With PET-OMat-S (machine-learned potential), we obtain for the (010) facet of BrCs5H4 (C2/m) (9.1 Å thick) a surface energy of 0.15 J/m².
With OFR2, we obtain for BaCaIrZn6 (P3m1) (remark: doubtful: it includes the strain energy of another functional's geometry) an energy of mixing from Ca2IrZn6 and Ba2IrZn6 in the P-3m1 structure of 41.56 meV/atom.
With HSE06, we obtain for the (110) facet of Br4CaLi2 (C2/m) (8.1 Å thick) a calculated smallest direct gap of 5.646 eV.
With HSE06, we obtain for a Pt-for-Zn substitution in CZTS (I-4) (on 1 of 4 sublattice sites) (remark: doubtful: a missing or small moment may come from starting with too little spin, or none) a calculated widest gap near the Fermi level of 0.408 eV, a calculated gap between filled and empty levels of 0.000 eV, a net spin moment of the cell of 0.000 μB and a largest spin moment on one atom of 0.000 μB.
Calculations on the (100) facet of Ga2MoNb2 (P4/mbm) (10.1 Å thick) with r2SCAN yield a surface energy of 2.58 J/m².
With PBEsol, we obtain for a Nb-for-Hf substitution in Cr3Hf2Si (P6_3/mmc) (on 1 of 12 sublattice sites) a substitution energy of -0.02 eV.
Calculations on Ni substituting for Cu in 2H-YCuO2 (P63/mmc) (1 in 8) with HSE06 (remark: doubtful: it includes the strain energy of another functional's geometry) yield a substitution energy of 0.38 eV.
Calculations on neutral interstitial O in Pt7Ta (C2/m) (32-atom host supercell) with r2SCAN yield a largest shift of a host atom of 0.335 Å.
With PBEsol, we obtain for As substituting for Zn in Zn2SiO4 (I-42d) (1 in 8) a calculated widest gap near the Fermi level of 1.809 eV and a calculated gap between filled and empty levels of 0.524 eV. When undoped Zn2SiO4 (willemite, R-3) is measured, the band gap is 5.4 eV.
With HISS, we obtain for the (010) facet of Mn3NaO6 (C2/m) (12.6 Å thick) a net magnetic moment of 0.93 μB per atom.
Calculations on a Mn-for-Fe substitution in AsCoFe (P-62m) (on 1 of 9 sublattice sites) with PBEsol yield a density of states within about 0.4 eV of the Fermi level of 0.793 states/eV per atom, a spin polarisation near the Fermi level of -57.48 %, a net spin moment of the cell of 20.35 μB and a largest spin moment on one atom of 2.943 μB.
Calculations on the (100) facet of α-tellurium dioxide (12.1 Å thick) with r2SCAN yield an ionization potential of 6.02 eV.